First-principles data

compound, case, method, remark, result
otherwise H-saturated Si(001)(2×1), "reaction Cl* + H* → HCl(g) (recombinative desorption) with one atom from each of two neighbouring top atoms that aren't dimerised (SiH-Cl and SiH-H), periodic surface cell, 2.36 nm²", transition-state theory on HSE06-D3(BJ)//r²SCAN+rVV10, r2SCAN+rVV10 missed its lab check on barriers; a lower path may exist, base-10 logarithm of the barrier-crossing rate constant in s⁻¹ at 400 °C -3.0; base-10 logarithm of the barrier-crossing rate constant in s⁻¹ at 600 °C 0.7; base-10 logarithm of the barrier-crossing rate constant in s⁻¹ at 800 °C 3.0; base-10 logarithm of the barrier-crossing rate constant in s⁻¹ at 1000 °C 4.6
amorphous SiO2 with 4.1 OH per nm², "reaction O-Si(SiCl3)Cl2* + H2O → O-Si(SiCl3)Cl(OH)* + HCl (co-reactant's ligand exchange; following O-H* + Si2Cl6 → O-Si(SiCl3)Cl2* + HCl; the grafted Si is bonded to one O of the surface; SiCl3 = trichlorosilyl), 1.45 nm² cell", transition-state theory on ωB97M-V//r²SCAN+rVV10, r2SCAN+rVV10 missed its lab check on barriers; a higher saddle may lie on the way; one patch of a glass that a learned potential made, "log₁₀ of the first-order rate constant for reaction from the adsorbed state, in s⁻¹, at 300 °C 6.0; log₁₀ of the first-order rate constant for reaction from the adsorbed state, in s⁻¹, at 400 °C 6.7"
otherwise H-saturated Si(001)(2×1), "reaction BH2* + H* → BH* + H2(g) (elimination from an adsorbed fragment; the group's H leaves with the other site's H) at the two atoms of one dimer (Ge-BH2 and Ge-H), periodic surface cell, 2.36 nm²", transition-state theory on rev-vdW-DF2//r²SCAN+rVV10, not checked against measurements; other bonds change too; the surface rearranged as it relaxed, "log k (base 10, s⁻¹) relative to the beginning of the reaction pathway, T = 400 °C 3.9; log k (base 10, s⁻¹) relative to the beginning of the reaction pathway, T = 600 °C 6.5; log k (base 10, s⁻¹) relative to the beginning of the reaction pathway, T = 800 °C 8.0; log k (base 10, s⁻¹) relative to the beginning of the reaction pathway, T = 1000 °C 9.1"